rev-vdW-DF2 gives MoF on O-precovered Mo(110) (6.2 O/nm²) (in-plane cell area 1.12 nm²) (remark: this method missed its lab check on clean surfaces) an E_form (ref. Mo(s), HF(g), H2(g)) of 0.38 eV and an adsorption energy difference from the bare surface (positive if weaker) of 0.71 eV.